Simulation summary

When Mo2VNb (space group Fm-3m, No. 225) is calculated with HSE06, the calculated energy band gap is 0.00 eV.

We ran HSE06 on AlScCO (space group R-3m, No. 166) and found that its calculated energy band gap is 1.19 eV.

When Nb2SrBaO6 (space group Fm-3m, No. 225) (under 2.5 GPa pressure) is calculated with r2SCAN+rVV10, the calculated energy band gap is 0.00 eV.

When B3 AlAs ((001)-plane biaxial strain: -1.5%) is calculated with LDA, the calculated energy band gap is 1.19 eV. When unstrained AlAs (zincblende, F-43m) is measured, the band gap is 2.15 eV (300 K, indirect).

We ran HISS+SOC on NiPtSe4 (space group C2/m, No. 12) and found that its calculated energy band gap is 0.00 eV.

When KAsF6 (space group R-3, No. 148) (uniaxially strained by +3% along [0001]) is calculated with HSE06, the calculated energy band gap is 8.13 eV.

When LaPdPb2Si (space group I4mm) (on the lattice of LaPdGe2Si) is calculated with r2SCAN, the calculated energy band gap is 0.00 eV.

When TaPO5 (space group P4/nmm, No. 129) is calculated with HSE06, the calculated energy band gap is 5.55 eV.

We ran TASK on Al3BAs4 (space group R3m, No. 160) and found that its calculated energy band gap is 0.97 eV.

We ran PBE0 on Ge2SiN4 (space group Imma) (-2.25% biaxial strain in the (001) plane, other dimensions held) and found that its calculated energy band gap is 4.49 eV.

We ran HISS on PbSi4C5 (space group R3m) and found that its calculated energy band gap is 1.01 eV.

We ran HISS on Ga2Na2OSe3 (space group C2, No. 5) and found that its calculated energy band gap is 3.28 eV.

When Au3Ag2In (space group P-6m2) is calculated with HSE12s, the calculated energy band gap is 0.00 eV.

We ran HSE06 on magnesite (MgCO3) (uniaxially strained by -4.5% along [1-100]) and found that its calculated energy band gap is 7.01 eV.

When chalcostibite CuSbS2 ((100) in-plane biaxial strain of +2.4%, no out-of-plane cell relaxation) is calculated with r2SCAN, the calculated energy band gap is 0.69 eV. When CuSbS2 (Pnma) is measured, the band gap is 1.5 eV (direct, p-type).

We ran revPBE0 on YCaAsS (space group R3m, No. 160) and found that its calculated energy band gap is 1.69 eV.

When SrBaTe2 (space group R3m, No. 160) is calculated with rSCAN, the calculated energy band gap is 2.04 eV.

When GaZnIr2 (space group P4/mmm, No. 123) is calculated with HSE06, the calculated energy band gap is 0.00 eV.

We ran LDA on TiSn2Se4S2 (space group C2/m, No. 12) and found that its calculated energy band gap is 0.00 eV.

When RbTaO3 (space group R-3) (on the lattice of KTaO3) is calculated with HSE06, the calculated energy band gap is 6.16 eV.

We ran r2SCAN on BiSnIn (space group Cm, No. 8) and found that its calculated energy band gap is 0.00 eV.

We ran PBEsol on Hg3CdZn2O6 (space group P1, No. 1) (remark: doubtful: the gap is so narrow that the bands may be crossed or inverted) and found that its calculated energy band gap is 0.05 eV.

We ran sX-LDA on K2HOCl (space group P21/m) (+1% uniaxial strain along [001]) and found that its calculated energy band gap is 5.03 eV.

When PdPtRuV (space group Pmmm, No. 47) is calculated with r2SCAN, the calculated energy band gap is 0.00 eV.